DFT results

1. rhombohedral MgZnTi₂O₆ (#146), -0.5% (0001) biaxial strain: WC (remark: doubtful) hole effective mass mh* harmonically averaged over directions 1.984 m0
2. Ba3HfSn2O9 (P4/mmm): r²SCAN hole effective mass mh* harmonically averaged over directions 1.808 m0
3. trigonal Sn₂GeSeTe₂ (#156), +1% biaxial (0001) strain at constant perpendicular cell length: GLLB-SC (remark: doubtful: the k-points may have missed a band edge, or a crossing of bands) hole effective mass mh* harmonically averaged over directions 0.097 m0
4. tetragonal In₂AlSb₃ (#119): r²SCAN hole effective mass mh* harmonically averaged over directions 0.091 m0
5. orthorhombic CdZnTe₂ (#25), +1.5% (001) biaxial strain: PBE hole effective mass mh* harmonically averaged over directions 0.152 m0, strain energy per atom 1.927 meV per atom, mean in-plane normal stress in the tension-positive convention 0.686 GPa
6. trigonal InGa₅P₆ (#156), shear strain of +1.8% between the [11̄00] and [112̄0] directions: PBEsol hole effective mass mh* harmonically averaged over directions 0.311 m0, strain energy per atom 1.025 meV per atom, shear stress 0.871 GPa
7. Ge₄P₂BrCl, isolated sheet, in-plane uniaxial ε = +1.5%, ⊥ shortest lattice translation: PBEsol (remark: doubtful) hole effective mass mh* harmonically averaged over directions 0.707 m0
8. SnGeSi2O8 (P2/m): LDA hole effective mass mh* harmonically averaged over directions 1.317 m0
9. orthorhombic Cs₂PbCdBr₆ (#25): r2SCAN+rVV10 (remark: doubtful) hole effective mass mh* harmonically averaged over directions 0.215 m0
10. orthorhombic Pb₂HfSnS₆ (#25): GLLB-SC (remark: doubtful) hole effective mass mh* harmonically averaged over directions 0.612 m0
11. Sb₂S₃, isolated sheet: LDA (remark: doubtful: the k-points may have missed a band edge, or a crossing of bands) hole effective mass mh* harmonically averaged over directions 1.931 m0
12. orthorhombic Sr₂HfTiO₆ (#38), +1.5% (001) biaxial strain: GLLB-SC (remark: doubtful) hole effective mass mh* harmonically averaged over directions 1.759 m0
13. rhombohedral Mg₂Zn₃S₅ (#160), +3% (0001) biaxial strain: PBE hole effective mass mh* harmonically averaged over directions 0.683 m0
14. 14H-SiC, -3% (101̄0) biaxial strain: PBEsol hole effective mass mh* harmonically averaged over directions 0.709 m0, mean in-plane normal stress in the tension-positive convention -17.96 GPa; vs observed: unstrained SiC (phase not stated): hole mass 1 m_e
15. tetragonal Ruddlesden-Popper Sr₃Hf₂O₇, +1.6% (001) biaxial strain: PW91 hole effective mass mh* harmonically averaged over directions 1.422 m0
16. CsTlCl3 (Fm-3m), -3% biaxial strain in the (001) plane, other dimensions held: PBEsol (remark: doubtful: the gap is so narrow that the bands may be inverted) hole effective mass mh* harmonically averaged over directions 0.454 m0